Computed values

According to HSE06, neutral antisite Sb on the Ge sublattice (site 1 of 2) in Ge₂Sb₄SeTe₇ (Pm, #6) (28-atom cell) has a computed widest gap near the Fermi level of 0.241 eV and a computed gap between filled and empty levels of 0.000 eV.

At the LDA level, the (100) surface of SrNbIr (P4/nmm) (4.5 Å film) (remark: doubtful: it includes the strain energy of another functional's geometry) shows a surface energy of 1.60 J/m2.

At the PET-OMat-S (machine-learned potential) level, ZnSc₂N (001) (Cmcm, #63) (6.6 Å film) shows a surface energy of 1.17 J/m2.

At the HSE06 level, a neutral missing Si atom (site 4 of 12) in GeSi₁₂C₃ (P1, #1) (32-atom cell) shows a density of states within about 0.4 eV of the Fermi level of 0.125 states/eV per atom.

According to r2SCAN, Cd₂BaCs₂Se₄ (C2/m, #12) has a formation energy of -1.40 eV/atom.

According to PBEsol, RhMgSb (110) (F-43m, #216) (10.9 Å film) has a computed band gap of 0.00 eV.

According to r2SCAN, substitutional O on the Cl site in Ba₂NCl (R-3m, #166) (14.3% O) has a net spin moment of the cell of 1 μB and a largest spin moment on one atom of 0.189 μB.

At the r2SCAN level, neutral antisite Ba on the La sublattice in Mn₂La₂BaO₇ (I4/mmm, #139) (24-atom cell) shows a mean outward shift of the defect site's first shell of neighbours of 0.078 Å and a largest shift of a host atom of 0.285 Å.

According to HISS, trigonal Na3InCl6 (P-31c) has a computed widest gap near the Fermi level of 6.231 eV and a computed gap between filled and empty levels of 6.231 eV.

According to OFR2, neutral antisite Si on the Sn sublattice (site 4 of 6) in Sn₆GeSi₃ (P1, #1) (30-atom cell) has a density of states within about 0.4 eV of the Fermi level of 0.128 states/eV per atom.

At the r2SCAN level, NiPd₂RuGe₂ (001) (P4₂/nmc, #137) (19.1 Å film) shows a work function of 4.64 eV.

At the PBEsol level, NiCr₄InSe₈ (F-43m, #216) (remark: doubtful) shows a lattice constant a of 10.42 Å.

According to HSE06, a neutral missing Ca atom in Ga₂CaO₄ (Fd-3m, #227) (28-atom cell) has a computed widest gap near the Fermi level of 1.940 eV, a computed gap between filled and empty levels of 1.610 eV, a net spin moment of the cell of 2 μB and a largest spin moment on one atom of 0.492 μB.

According to r2SCAN-L, Ga₄InPSb₄ (R3m, #160) has a density of states within about 0.4 eV of the Fermi level of 0.059 states/eV per atom.

According to HISS, the (001) surface of ferrous pseudobrookite (Ti₂FeO₅) (5.0 Å film) has a computed band gap of 3.82 eV.

At the r2SCAN+SOC level, AuTa₈ (110) (I4/mmm, #139) (20.4 Å film) (remark: doubtful: it includes the strain energy of another functional's geometry) shows a surface energy of 3.03 J/m2.

At the r2SCAN level, AlZnFe₂ (P4/mmm, #123) shows a density of states within about 0.4 eV of the Fermi level of 0.545 states/eV per atom, a spin polarisation near the Fermi level of -38.10 % and a largest spin moment on one atom of 2.608 μB.

At the PBEsol level, CuTiHf (100) (P4/nmm, #129) (7.6 Å film) shows a surface energy of 2.27 J/m2.

At the HISS level, CuRhScSi₂ (100) (I-4m2, #119) (5.7 Å film) (remark: doubtful: it includes the strain energy of another functional's geometry) shows a surface energy of 1.96 J/m2.

According to HSE06, Bi₃AsS₃ (P2₁/m, #11) has a lattice constant a of 8.401 Å, a lattice constant b of 4.109 Å, a lattice constant c of 11.66 Å, a density of 6.693 g/cm³, a mean distance to the nearest neighbour of 2.651 Å and a β of the conventional cell of 100.2 °.

At the r2SCAN+SOC level, Rh₈V (100) (I4/mmm, #139) (8.0 Å film) shows a work function of 4.40 eV.

According to r2SCAN, SnCs₂Cl₄I₂ (I4/mmm, #139) has a hole mass (harmonic mean over directions) of 1.210 m_e.

At the r2SCAN level, Mn substituting for Mo in ZnMoO4 (P2/c) (1 in 4) shows a net spin moment of the cell of 1 μB and a largest spin moment on one atom of 1.148 μB.

At the EV93 level, substitutional C on the N site (next to 2 Ga and 2 In) in AlGa₂In₂N₅ (Cm, #8) (1 in 25) shows a net spin moment of the cell of 1 μB and a largest spin moment on one atom of 0.261 μB.

At the r2SCAN level, MnFeCo4Ni4 (Pmm2) shows a density of states within about 0.4 eV of the Fermi level of 0.871 states/eV per atom, a spin polarisation near the Fermi level of -65.88 % and a largest spin moment on one atom of 3.468 μB.

At the PET-OMat-S (machine-learned potential) level, Zn₂Be₂Te₃S (Cm, #8) shows a shear modulus (Hill average) of 27.53 GPa, a Young's modulus (Hill average) of 70.31 GPa, a highest zone-centre vibration of the computed cell of 473.6 cm⁻¹, an energy of mixing from BeZnTe2 and BeZnS2 in the R3m structure of 82.24 meV/atom, a Poisson's ratio (Hill average) of 0.277 and a longitudinal speed of sound in a polycrystal of 4.261 km/s.

At the LAK level, Zn₆S₃Se₂Te (P3m1, #156) shows a computed widest gap near the Fermi level of 1.053 eV and a computed gap between filled and empty levels of 1.053 eV.

According to r2SCAN, substitutional W on the Hf site (site 2 of 4) in TiHf₇C₈ (R-3m, #166) (1 in 21) has a lattice constant a of 3.249 Å, a lattice constant c of 63.48 Å, a mean distance from the doped site to its 6 nearest neighbours of 2.229 Å and a change in volume per atom of -0.953 %.

According to optB88-vdW, a neutral missing Cs atom in SnHgRbCs (Amm2, #38) (32-atom cell) (remark: doubtful: the moment doesn't fit the electron count, so bands are partly filled on this k-mesh) has a net spin moment of the cell of 0.719 μB and a largest spin moment on one atom of 0.121 μB.

According to HSE03, the neutral B self-interstitial in CrZrB (P4/nmm, #129) (24-atom cell) has a density of states within about 0.4 eV of the Fermi level of 0.372 states/eV per atom.

At the PBEsol level, Al₄CdAs₄Se (11-20) (R3m, #160) (6.1 Å film) shows a computed band gap of 0.45 eV.

At the rVV10 level, neutral antisite S on the Sn sublattice (site 2 of 2) in Sn₃Zr₂S₁₀ (P-3m1, #164) (45-atom cell, from the pure elements) shows a formation energy of 2.67 eV.